[DFT-r2SCAN] orthorhombic La3Ag3Al8 [Immm, #71]: average La Bader charge = 1.30 e, average Ag Bader charge = -0.98 e, average Al Bader charge = -0.12 e
[DFT-r2SCAN] tetragonal La5Rh15B4 [P4/mmm, #123]: average La Bader charge = 1.46 e, average Rh Bader charge = -0.46 e, average B Bader charge = -0.11 e
[r2SCAN+U+rVV10] orthorhombic Mn2BrCl4 [Fdd2, #43]: average Mn Bader charge = 1.49 e, average Br Bader charge = -0.48 e, average Cl Bader charge = -0.63 e
[DFT-r2SCAN] tetragonal Co3PdAl4 [P4/mmm, #123]: average Co Bader charge = -2.04 e, average Pd Bader charge = -1.65 e, average Al Bader charge = 1.94 e
[DFT-r2SCAN] Hf2MnZn6 [P-3m1]: average Hf Bader charge = 1.42 e, average Mn Bader charge = 0.16 e, average Zn Bader charge = -0.50 e
[DFT-r2SCAN] HfNi5B2 [Immm]: average Hf Bader charge = 1.87 e, average Ni Bader charge = -0.19 e, average B Bader charge = -0.46 e
[r2SCAN+rVV10] trigonal CuPd2Te6 [P-31m, #162]: average Cu Bader charge = 0.19 e, average Pd Bader charge = -0.17 e, average Te Bader charge = 0.02 e
[r2SCAN+rVV10] monoclinic C15H18O3 [C2, #5]: average C Bader charge = 0.15 e, average H Bader charge = 0.07 e, average O Bader charge = -1.17 e
[DFT-r2SCAN] cubic TiCrIrAl [F-43m, #216]: average Ti Bader charge = 1.37 e, average Cr Bader charge = 0.12 e, average Ir Bader charge = -3.26 e, average Al Bader charge = 1.77 e
[DFT-r2SCAN] tetragonal Ti5Ru4Pd [P4/mmm, #123]: average Ti Bader charge = 1.44 e, average Ru Bader charge = -1.46 e, average Pd Bader charge = -1.33 e
[DFT-r2SCAN] orthorhombic Y3Pt [Pnma, #62]: average Y Bader charge = 1.02 e, average Pt Bader charge = -3.06 e
[DFT-r2SCAN] Sc3Pt2AuIn3 [P-62m]: average Sc Bader charge = 1.62 e, average Pt Bader charge = -1.86 e, average Au Bader charge = -1.39 e, average In Bader charge = 0.08 e